Calculated properties

## BaYSe2F in P4/mmm, -3% biaxial (001) strain at constant perpendicular cell length
PBEsol results
strain energy per atom: 25.60 meV atom⁻¹
mean in-plane normal stress in the tension-positive convention: -5.592 GPa

## PbGe3Sn2S2Se4 in Amm2
SevenNet-0 (machine-learned potential) results
heat of formation: -0.33 eV/atom